compound	case	functional	computed gap of the thin slab with its surface states (before the step) [eV]	computed gap of the thin slab with its surface states (at the transition state) [eV]	computed gap of the thin slab with its surface states (after the step, with any gaseous product gone) [eV]
α-cristobalite SiO2(101) surface with 4.9 single silanol groups/nm²	reaction Si-O-H* + SiMe3(NMe2) → Si-O-SiMe3* + HNMe2 (next cycle's ligand exchange; following O-H* + SiCl4 → O-SiCl3* + HCl and then O-SiCl3* + H2O → O-SiCl2(OH)* + HCl and then O-SiCl2(OH)* + H2O → O-SiCl(OH)2* + HCl and then O-SiCl(OH)2* + H2O → O-Si(OH)3* + HCl; the grafted Si is bonded to one O of the surface), 1.63 nm² supercell	r²SCAN+rVV10	6.56	4.93	5.64